First-principles data

Task: estimate the HSE06 result for GeSiB2As4O13 (P21).
Answer: net moment 0.0 μB per atom

Q: What does r2SCAN give for NbZn2Ga intermetallic (P4/mmm)?
A: The net moment is 0.0 μB per atom.

Task: estimate the r2SCAN result for TlCuCd2Sb2Se2S4 (Pmn21).
Answer: net moment 0.0 μB per atom

Task: estimate the r2SCAN result for PrHf2F11 (praseodymium hafnium fluoride) (Ibam) (remark: 4f moments left out).
Answer: net moment 0.0 μB per atom